Calculated properties

1. gas-phase reaction Bi(OSiMe3)3 → Bi(OSiMe3)2 + OSiMe3: PBE0-D3(BJ) (remark: not checked against measurements) bond dissociation energy at 298 K (as an enthalpy) 341.6 kJ mol⁻¹, ΔS of reaction at T = 298 K and p = 1 bar 206 J/(mol K)
2. gas-phase reaction HfCp2Me2 → HfCpMe2 + Cp: r2SCAN-D4//PBE0-D3(BJ) (remark: not checked against measurements) bond dissociation energy at 298 K (as an enthalpy) 413.4 kJ mol⁻¹